Calculated properties

Q: What does DFT-r2SCAN give for LaRhPN [P4/nmm]?
A: The elastic modulus c11 is 243 GPa, the elastic modulus c12 is 115 GPa, the elastic modulus c13 is 114 GPa, the elastic modulus c33 is 345 GPa, the elastic modulus c44 is 83.0 GPa and the elastic modulus c66 is 108 GPa.